Computed values

Task: estimate the RPBE result for Si substituting for Ta at the (10-12) twin boundary in WC-type TaN (one solute atom per 0.69 nm²) (remark: not checked against measurements).
Answer: solute binding energy at the most stable site relative to a substitutional site in bulk TaN, negative if bound -1.70 eV